Calculations on fluorine on oxygen's site in a stack of monoclinic HfO$_2$(010) sandwiched between TiN(001) electrodes with 7.5 more oxygen atoms per nm² (4.5 angstrom from the electrode's outer atomic plane at interface no. 1, inside monoclinic HfO$_2$, bonding partners 3 Hf, 9.4×10¹³ per square centimetre) with r2SCAN (remark: one site in one model; includes a wider rearrangement of the stack; not checked against measurements) yield a formation energy at the electrode's Fermi level (against F2 molecules and O2 molecules) of -0.47 eV.